Simulation summary

compound; space group; case; method; remark; result
Sn4Cu2AuCo; P2/m, #10; under biaxial strain of -3% in the (001) plane; MACE-MPA-0 (machine-learned potential); -; "energy difference ΔE with respect to the unstrained lattice 13.56 meV per atom; ⟨σ∥⟩ (tension positive) -3.693 GPa"
Co8Mo3Ti; P-4m2, #115; +2% biaxial (001) strain at constant perpendicular cell length; EAM (force field); -; "energy difference ΔE with respect to the unstrained lattice 11.88 meV per atom; ⟨σ∥⟩ (tension positive) 7.018 GPa"
AlGaIn2N4; Pc, #7; +1.6% biaxial (001) strain at constant perpendicular cell length; GFN1-xTB (tight binding); -; "energy difference ΔE with respect to the unstrained lattice 4.739 meV per atom; ⟨σ∥⟩ (tension positive) 3.109 GPa"
BiSb3SeTe5; Cm; -1% biaxial strain in the (001) plane; rev-vdW-DF2; doubtful: it relaxed to a cell whose proportions differ from the given one's by over 8%; "energy difference ΔE with respect to the unstrained lattice 1.419 meV per atom; ⟨σ∥⟩ (tension positive) -0.703 GPa"
HgCdSTe; P3m1, #156; -0.5% [0001] uniaxial strain; GGA-PBE; -; "energy difference ΔE with respect to the unstrained lattice 0.172 meV per atom; stress along the uniaxial loading direction (positive for tension) -0.294 GPa"
CuPt-ordered AlInP2; -; +0.75% [11-20] uniaxial strain; DFT-LDA; doubtful: it includes the strain energy of another functional's geometry; energy difference ΔE with respect to the unstrained lattice 2.357 meV per atom
W4S5Se3; Pm, #6; under biaxial strain of +2% in the (001) plane; PET-OMat-S+D3(BJ) (machine-learned potential); -; "energy difference ΔE with respect to the unstrained lattice 11.12 meV per atom; ⟨σ∥⟩ (tension positive) 4.686 GPa"
MoNb; Cmmm, #65; under biaxial strain of +1.5% in the (100) plane; PET-OMat-S (machine-learned potential); -; "energy difference ΔE with respect to the unstrained lattice 8.040 meV per atom; ⟨σ∥⟩ (tension positive) 5.021 GPa"
CdI2-type magnesium diiodide; -; under biaxial strain of +0.8% in the (0001) plane; r2SCAN+D3(BJ); -; "energy difference ΔE with respect to the unstrained lattice 0.818 meV per atom; ⟨σ∥⟩ (tension positive) 0.471 GPa"
tetragonal barium metatitanate; -; shear strain of +3.6% between the [110] and [001] directions; rev-vdW-DF2; doubtful: the cells may differ in a second way, such as a distortion that only some of them made, so their differences needn't come from the stated change; "energy difference ΔE with respect to the unstrained lattice 3.113 meV per atom; shear component of the stress tensor 3.369 GPa"
ZrHf3O8; I-42m, #121; +2.4% biaxial (100) strain at constant perpendicular cell length; PET-OMAD-S (machine-learned potential); -; "energy difference ΔE with respect to the unstrained lattice 16.16 meV per atom; ⟨σ∥⟩ (tension positive) 9.243 GPa"
niobium monophosphide; I41md, #109; +1.6% [110] uniaxial strain; r²SCAN; -; "energy difference ΔE with respect to the unstrained lattice 4.632 meV per atom; stress along the uniaxial loading direction (positive for tension) 5.701 GPa"
Ga4NP3; P-4m2, #115; shear strain of +2.25% between the [100] and [001] directions; GFN1-xTB (tight binding); -; "energy difference ΔE with respect to the unstrained lattice 1.513 meV per atom; shear component of the stress tensor 1.079 GPa"
Ti2PbBaO6; P4/mmm, #123; -2.25% biaxial (001) strain at constant perpendicular cell length; SevenNet-0 (machine-learned potential); -; "energy difference ΔE with respect to the unstrained lattice 16.74 meV per atom; ⟨σ∥⟩ (tension positive) -9.864 GPa"
PtK2SeS; Pmmm, #47; under biaxial strain of -2.4% in the (001) plane; GGA-PBE; -; "energy difference ΔE with respect to the unstrained lattice 9.405 meV per atom; ⟨σ∥⟩ (tension positive) -2.433 GPa"
PtZrS4; P2/m, #10; -1.5% [010] uniaxial strain; PET-OMat-S+D3(BJ) (machine-learned potential); -; "energy difference ΔE with respect to the unstrained lattice 1.883 meV per atom; stress along the uniaxial loading direction (positive for tension) -2.116 GPa"